{"compound": "cubic BaTaO₃", "space_group": "Pm3̄m, cubic", "system": "lutetium-for-barium substitution (Lu_Ba), 1-in-8 replacement", "method": "GGA-PBEsol", "remark": "doubtful", "density of electronic states g(E) within roughly 0.4 eV on either side of the Fermi level [states/eV per atom]": 0.278}